DFT results

When an ordered monolayer of the carboxylic acid C13H10O2 (R-COOH → RCOO* + ½ H2, R = biphenyl-4-yl) on clean Ir(111) (3.93 molecules/nm², 2 per cell) is calculated with optB88-vdW on rev-vdW-DF2 geometries (remark: this kind of calculation missed its lab check; such changes were mostly too negative; noisy by about 0.05 eV), the work function change upon coating is -2.18 eV.